{"formula": "CeCrF6", "sg": "P312", "xc": "r2SCAN+U", "theoretical least direct gap [eV]": 1.09}
{"formula": "NbCsB2O6", "sg": "#31", "xc": "HSE06+D3", "theoretical least direct gap [eV]": 5.17, "theoretical band gap with spin-orbit coupling [eV]": 4.91, "density [g/cm³]": 3.97, "energy above competing phases [meV/atom]": -7}
{"formula": "Bi2MgSnO6", "sg": "P21/c", "xc": "hybrid DFT (HSE06)", "theoretical least direct gap [eV]": 4.18, "theoretical band gap with spin-orbit coupling [eV]": 3.48}
{"formula": "MgHg4Te5", "sg": "I-4m2", "xc": "hybrid DFT (HSE06)", "theoretical least direct gap [eV]": 0.43, "theoretical band gap with spin-orbit coupling [eV]": 0.14}